DFT results

rhombohedral lanthanum aluminium oxide (R-3c, no. 167), silicon–vacancy complex (Si_Al–V_O), charge-state-specific ground-state geometry | r2SCAN (remark: rough, as the host's stress is far from linear; not checked against measurements) | lowest principal value of the defect elastic dipole, q = +1, Fermi energy at the valence-band maximum (expansion positive): -8.7 eV | P2 (principal elastic dipole components ordered P1 ≤ P2 ≤ P3, positive = expansive), q = +1, EF = E_VBM: -4.8 eV | maximum principal elastic dipole, charge +1, EF − E_VBM = 0 (positive for expansion): -4.4 eV